DFT results

crystal, symmetry, system, method, remark, result
orthorhombic TiSi2, Cmcm, "vacancies created by randomly removing Si atoms, 3.0 defects per 100 lattice sites, i.e. 5% of the Si sublattice", PBEsol, -, "root-mean-square displacement of atoms from their ideal lattice positions 0.07 angstrom; largest principal strain against the perfect crystal at equal volume (in any cell, uncertain by up to 2 points) 0.5 %"
amorphous In-Ga-Zn oxide (In:Ga:Zn = 1:3:2), -, "Ga atom (bonded to 4 O at 1.82 to 1.85 Å), defect-free, quenched sample 5", r2SCAN, such values missed their lab check; a learned potential made the glass, ⁷¹Ga quadrupolar coupling constant C_Q -6.7 MHz; asymmetry parameter of the nuclear quadrupole interaction 0.65